Calculated properties

Within CCSD(T)//PBE0-D3(BJ), the gas-phase reaction BH2F → BH2 + F (remark: not checked against measurements) is found to have a bond strength as the dissociation enthalpy at T = 298 K of 704.0 kJ/mol. the gas-phase reaction LaCp2(NEt2) → LaCp2 + NEt2 was studied in r2SCAN-D4//PBE0-D3(BJ) (remark: not checked against measurements), where its bond strength as the dissociation enthalpy at T = 298 K equals 318.7 kJ/mol.